We ran PBEsol on Zn2IrPd5 (#65) and found that its mean density of states in a window of roughly ±0.4 eV centred on E_F is 0.882 states/eV per atom.

We ran AM05 on a cobalt-on-platinum substitution in HfPtNi4 (#216) (substitution level 1/4) (remark: doubtful: the run may have ended in a false, metastable or unconverged electronic or spin state) and found that its mean density of states in a window of roughly ±0.4 eV centred on E_F is 1.282 states/eV per atom, its M_tot per cell is 0.000 μ_B and its largest on-site spin moment is 0.000 μ_B.

When a magnesium-on-molybdenum substitution in beta-MoB2 (#166) (substitution level 1/8) is calculated with LDA, the mean density of states in a window of roughly ±0.4 eV centred on E_F is 0.235 states/eV per atom.

When Mo2Fe (Fmmm) is calculated with SCAN+rVV10 (remark: doubtful: the cells may differ in a second way, such as a distortion that only some of them made, so their differences needn't come from the stated change), the mean density of states in a window of roughly ±0.4 eV centred on E_F is 0.923 states/eV per atom.

When a nickel-on-platinum substitution (11-fold site) in Pt2Ge (#157) (substitution level 1/18) is calculated with r2SCAN+rVV10, the mean density of states in a window of roughly ±0.4 eV centred on E_F is 0.222 states/eV per atom.

When Hf2IrAl3 (#194) is calculated with PBEsol, the mean density of states in a window of roughly ±0.4 eV centred on E_F is 0.819 states/eV per atom, the G_H is 93.14 GPa, the VRH-averaged elastic modulus E is 234.5 GPa, the C11 is 268.1 GPa, the C12 is 104.8 GPa and the C13 is 104.8 GPa.

When a neutral silver antisite on the iridium site in La2IrAgZn (#2) (simulation box of 30 atoms) is calculated with r2SCAN+SOC, the mean density of states in a window of roughly ±0.4 eV centred on E_F is 0.694 states/eV per atom.

When HfZrTi2As2 (#107) is calculated with SOGGA11, the mean density of states in a window of roughly ±0.4 eV centred on E_F is 0.583 states/eV per atom.

When PtTiNb2S8 (#156) is calculated with GFN1-xTB (tight binding), the mean density of states in a window of roughly ±0.4 eV centred on E_F is 0.833 states/eV per atom.

We ran r2SCAN on Al substituting for Sn in SnGe2 (I41/amd) (1 in 10) and found that its mean density of states in a window of roughly ±0.4 eV centred on E_F is 0.148 states/eV per atom.

We ran r2SCAN on a titanium-on-hafnium substitution (6-fold site) in Hf2Ir (#227) (substitution level 1/16) and found that its mean density of states in a window of roughly ±0.4 eV centred on E_F is 0.806 states/eV per atom.

We ran r2SCAN+rVV10 on Nb5Cr (#65) and found that its mean density of states in a window of roughly ±0.4 eV centred on E_F is 1.202 states/eV per atom.

When TiTaNi2Al2Si2 (Pmm2) is calculated with optB86b-vdW, the mean density of states in a window of roughly ±0.4 eV centred on E_F is 0.714 states/eV per atom.

We ran r2SCAN on Y3Pd2 (#127) and found that its mean density of states in a window of roughly ±0.4 eV centred on E_F is 0.955 states/eV per atom.

When NiCu15 (P-6m2) is calculated with LDA, the mean density of states in a window of roughly ±0.4 eV centred on E_F is 0.362 states/eV per atom.

When VSe2 (P63/mmc) is calculated with r2SCAN, the mean density of states in a window of roughly ±0.4 eV centred on E_F is 0.473 states/eV per atom, the spin polarisation in the vicinity of the Fermi level is 46.81 % and the largest on-site spin moment is 1.244 μ_B.

When SmNi3Ge3 (I4/mmm) is calculated with r2SCAN, the mean density of states in a window of roughly ±0.4 eV centred on E_F is 0.829 states/eV per atom, the spin polarisation in the vicinity of the Fermi level is 43.62 % and the largest on-site spin moment is 5.491 μ_B.

We ran r2SCAN on AcIrCoO6 (#149) (remark: doubtful: the average over energy may be far from the value at the Fermi level itself, and can even change the other way) and found that its mean density of states in a window of roughly ±0.4 eV centred on E_F is 0.359 states/eV per atom.

When a lead-on-silicon substitution (site 1 of 2) in Pt2Si (#157) (substitution level 1/9) is calculated with PBEsol, the mean density of states in a window of roughly ±0.4 eV centred on E_F is 0.193 states/eV per atom.

We ran r2SCAN on Y4Nb2Ir8GaSi5 (#35) (widely separated impurity pair) and found that its mean density of states in a window of roughly ±0.4 eV centred on E_F is 0.540 states/eV per atom and its pair binding energy (negative = bound) is 0.064 eV.

When a neutral Ti vacancy in Sc4TiN5 (I4/mmm) (50-atom cell) is calculated with HSE06, the mean density of states in a window of roughly ±0.4 eV centred on E_F is 0.073 states/eV per atom.

When a zirconium-on-tantalum substitution in Ta2Au (#69) (dopant: Zr, 12.5%) is calculated with HSE06, the mean density of states in a window of roughly ±0.4 eV centred on E_F is 0.616 states/eV per atom.

We ran LDA on a lead-on-germanium substitution (site 2 of 2) in La5Ge2Sb (#69) (substitution level 1/8) and found that its mean density of states in a window of roughly ±0.4 eV centred on E_F is 1.133 states/eV per atom.

When a phosphorus-on-nitrogen substitution in Ba8AuN2 (#2) (substitution level 1/6) is calculated with TM, the mean density of states in a window of roughly ±0.4 eV centred on E_F is 1.005 states/eV per atom.

When MAX-phase Mo2GaC is calculated with r2SCAN-L, the mean density of states in a window of roughly ±0.4 eV centred on E_F is 0.592 states/eV per atom.

When a neutral ruthenium monovacancy (next to 2 Nb, 2 Ta and 4 Ti) in Ti3Ta2NbRu6 (#139) (simulation box of 24 atoms) is calculated with HSE03, the mean density of states in a window of roughly ±0.4 eV centred on E_F is 0.475 states/eV per atom.

When Ta9VMo6 (#8) (widely separated impurity pair) is calculated with TPSS, the mean density of states in a window of roughly ±0.4 eV centred on E_F is 0.919 states/eV per atom.

We ran PBEsol on a neutral tellurium monovacancy (site 2 of 3) in Y6GaTe5 (#12) (simulation box of 36 atoms) and found that its mean density of states in a window of roughly ±0.4 eV centred on E_F is 0.463 states/eV per atom.

We ran HSE06 on a cadmium-on-silver substitution in AgInSn2 (#123) (substitution level 1/9) (remark: doubtful) and found that its mean density of states in a window of roughly ±0.4 eV centred on E_F is 0.350 states/eV per atom.

We ran HSE06 on a strontium-on-lanthanum substitution in La2Rh4AgSb3 (#115) (substitution level 1/8) and found that its mean density of states in a window of roughly ±0.4 eV centred on E_F is 0.425 states/eV per atom.

We ran HISS on Ti4SnC2Se (#187) and found that its mean density of states in a window of roughly ±0.4 eV centred on E_F is 0.327 states/eV per atom.

We ran HSE06 on a neutral ruthenium antisite on the scandium site in ScRuPtSn (#119) (simulation box of 32 atoms) and found that its mean density of states in a window of roughly ±0.4 eV centred on E_F is 0.234 states/eV per atom.